First-principles data

## wurtzite AlN (space group P63mc), Zr on Al's site next to interstitial N, charge -1, spin 1/2, about C1 symmetry, nucleus: Al with 5 N at 1.93 to 2.01 Å, 3.76 Å from the atom with the most spin
hybrid DFT (HSE06) results
remark: this charge is never the stable one; the isotropic part lacks core polarization
aluminum-27 A-tensor principal value closest to zero: 3.17 MHz
aluminum-27 A-tensor principal value ranked second by magnitude: 3.52 MHz
aluminum-27 A-tensor principal value with the largest magnitude: 17.4 MHz

## sapphire (Al₂O₃), substitutional Zn on the Al site next to substitutional Zr on the Al site, charge +1, spin 1/2, about C1 symmetry, nucleus: Al with 6 O at 1.85 to 1.96 Å, 1.93 Å from the atom with the most spin
hybrid DFT (HSE06) results
remark: the isotropic part lacks core polarization
aluminum-27 A-tensor principal value closest to zero: -12.8 MHz
aluminum-27 A-tensor principal value ranked second by magnitude: -15.4 MHz
aluminum-27 A-tensor principal value with the largest magnitude: -15.5 MHz